Calculated properties

## La2MgGeO6 [Fdd2], (100) surface
r2SCAN meta-GGA results
γ_surf: 1.34 J m⁻²

## Zr7N8 [#2]
r2SCAN meta-GGA results
magnetic moment per atom: 0.00 μB/atom

## YCo3Ti2N4 [P1]
r2SCAN meta-GGA results
remark: the magnetic order is undecided
maximum magnetic moment on an individual atom: 2.13 μB
saturation magnetic polarisation Js: 0.60 T
abs((N_↑ − N_↓)/(N_↑ + N_↓)) at EF: 49 %
energy by which FM order is favored over the best competing order: 0.0 meV per magnetic atom

## Li3Te2 [#2]
r2SCAN meta-GGA results
cell volume per atom: 24.9 Å3/atom